DFT results

the gas-phase protolysis AlHF2 + H2 → AlH2F + HF was studied in ωB97X-D3(BJ), where its Al-H bond length in the first product (bond formed by the reaction) equals 1.58 Å, its Mayer bond order (MBO) of the newly formed Al–H bond in the first product equals 0.96, its first product's Hirshfeld charge on aluminum equals 0.61 e, its length of the newly formed H–F bond in the second product equals 0.93 Å and its Mayer bond order of the new H-F bond in the second product equals 0.97. Within ωB97X-D3(BJ), PtH<sub>3</sub>F<sub>3</sub> + AlH<sub>3</sub> → PtH<sub>4</sub>F<sub>2</sub> + AlH<sub>2</sub>F (gas-phase ligand exchange) is found to have an Al–H bond length (reacting bond, second reactant) of 1.59 Å, an Al–H Mayer bond order in the second reactant (reacting bond) of 0.95 and a net atomic charge of Al in the second reactant from Hirshfeld analysis of 0.49 e. the encounter complex of AlH(CH<sub>3</sub>)<sub>2</sub> and (CH<sub>3</sub>)<sub>3</sub>CNH<sub>2</sub> in the gas-phase protolysis yielding Al((CH<sub>3</sub>)<sub>3</sub>CNH)(CH<sub>3</sub>)<sub>2</sub> and H<sub>2</sub> (singlet) was studied in ωB97X-D3(BJ), where its length of the Al–H bond that is cleaved in the reaction equals 1.61 Å, its Al-H Mayer bond order (bond broken by the reaction) equals 0.93, its length of the H–N bond that is cleaved in the reaction equals 1.02 Å, its H-N Mayer bond order (bond broken by the reaction) equals 0.95, its Al–N distance (bond formed in the reaction) equals 2.07 Å and its Al-N MBO (bond formed on reaction) equals 0.49. Within ωB97X-D3(BJ), the gas-phase ligand exchange AlHF<sub>2</sub> + AlH<sub>3</sub> → AlH<sub>2</sub>F + AlH<sub>2</sub>F is found to have a d(Al–H) of the new bond in the product of 1.58 Å, a Mayer bond order of the product's new aluminum–hydrogen bond of 0.96, a d(Al–F) of the new bond in the product of 1.66 Å, a Mayer bond order of the product's new aluminum–fluorine bond of 1.08 and a Hirshfeld charge on Al in the product of 0.61 e. Within ωB97X-D3(BJ), the product complex for the gas-phase ligand-exchange reaction SiHI<sub>2</sub>CH<sub>3</sub> + Al(CH<sub>3</sub>)<sub>3</sub> → SiI<sub>2</sub>(CH<sub>3</sub>)<sub>2</sub> + AlH(CH<sub>3</sub>)<sub>2</sub> (singlet) is found to have an Al–H distance (bond formed in the reaction) of 1.61 Å and an Al-H MBO (bond formed on reaction) of 0.89. the gas-phase protolysis transition state [AlH(CH<sub>3</sub>)<sub>2</sub>···CH<sub>3</sub>C(O)OH]‡ leading to Al(CH<sub>3</sub>C(O)O)(CH<sub>3</sub>)<sub>2</sub> + H<sub>2</sub> (singlet path) was studied in ωB97X-D3(BJ), where its d(Al–H) of the breaking bond equals 1.74 Å, its Mayer bond order of the breaking Al–H bond equals 0.50, its d(H–O) of the breaking bond equals 1.23 Å, its Mayer bond order of the breaking H–O bond equals 0.43, its interatomic distance R(Al-O) of the incipient bond equals 1.87 Å and its Mayer bond order of the incipient Al···O bond equals 0.68.